crystal	symmetry	system	theory	remark	result
monoclinic Zr2Pd5Zn5	Cm, monoclinic	(001) plane strained biaxially by -0.8%	PET-OMat-S (machine-learned potential)	-	E(ε) − E(0) 1.263 meV atom⁻¹; average of the two in-plane principal stresses (tension taken as positive) -1.567 GPa
orthorhombic perovskite BaTiO3	-	-2.4% biaxial (001) strain at constant perpendicular cell length	rigid-ion Morse (force field)	doubtful	E(ε) − E(0) 19.74 meV atom⁻¹; average of the two in-plane principal stresses (tension taken as positive) -10.89 GPa
WSeTe	-	2D sheet, +1% uniaxial strain along the shortest lattice vector, other dimensions fixed	PBEsol	-	E(ε) − E(0) 1.124 meV atom⁻¹; 2D uniaxial stress σ (positive in tension) 1.083 N/m
hexagonal BaAlBO3F2	P-62c, hexagonal	-1.5% biaxial (0001) strain at constant perpendicular cell length	PBEsol	-	E(ε) − E(0) 4.352 meV atom⁻¹; average of the two in-plane principal stresses (tension taken as positive) -3.842 GPa
rhombohedral GeSi7	R3m, rhombohedral	(0001) plane strained biaxially by -1.6%	PBEsol	-	E(ε) − E(0) 7.107 meV atom⁻¹; average of the two in-plane principal stresses (tension taken as positive) -3.568 GPa
chalcopyrite CdGeP2	I-42d	-0.75% uniaxial strain along [100]	r2SCAN	-	E(ε) − E(0) 0.305 meV atom⁻¹; uniaxial tensile stress (negative in compression) -0.554 GPa
GeSi9	R3m	-2.25% biaxial strain in the (0001) plane, other dimensions held	Tersoff (force field)	-	E(ε) − E(0) 15.93 meV atom⁻¹; average of the two in-plane principal stresses (tension taken as positive) -5.854 GPa
monoclinic Ga2AlAs2Sb	Cm, monoclinic	[001]–[010] shear strain: +1.5%	LDA	-	E(ε) − E(0) 0.625 meV atom⁻¹; shear stress 0.552 GPa